Simulation summary

Q: What does SevenNet-0 (machine-learned potential) give for YLa (#187) (remark: without LO-TO splitting)?
A: The highest phonon wavenumber at q = 0 (without LO–TO splitting) is 79 cm^-1.

Task: estimate the PET-OMAD-S (machine-learned potential) result for GaInSb₂ (#156) (remark: without LO-TO splitting).
Answer: highest phonon wavenumber at q = 0 (without LO–TO splitting) 197 cm^-1

Q: What does MACE-MPA-0 (machine-learned potential) give for GeSi2C2Sn (I-4m2) (remark: doubtful: it relaxed to a cell whose proportions differ from the given one's by over 8%; without LO-TO splitting)?
A: The highest phonon wavenumber at q = 0 (without LO–TO splitting) is 571 cm^-1.

Task: estimate the PET-MAD-S 1.6+D3(BJ) (machine-learned potential) result for Pt₂TiS₂Se₄ (#8) (remark: without LO-TO splitting).
Answer: highest phonon wavenumber at q = 0 (without LO–TO splitting) 350 cm^-1